| compound | symmetry | system | functional | remark | isotropic ²⁹Si hyperfine coupling a [MHz] | axial ²⁹Si hyperfine coupling b (A∥ = a + 2b) [MHz] |
|---|---|---|---|---|---|---|
| diamond cubic Si | Fd-3m | Ge on Si's site next to Se on Si's site, charge +1, spin 1/2, about C3v symmetry, nucleus: Si with 4 Si at 2.36 Å, 8.13 Å from the atom with the most spin, mean of 6 alike | r2SCAN on HSE06 geometries | probably depends on the cell's size; the isotropic part lacks core polarization | -12.6 | -0.37 |
| 3C-SiC | - | Fe incorporated on the Si sublattice, 3C polytype, charge +2, spin 1, about Td symmetry, nucleus: Si with 4 C at 1.88 to 1.89 Å, 5.34 Å from the atom with the most spin, mean of 12 alike | r2SCAN on HSE06 geometries | may be spin-contaminated; the isotropic part lacks core polarization | -0.94 | -0.11 |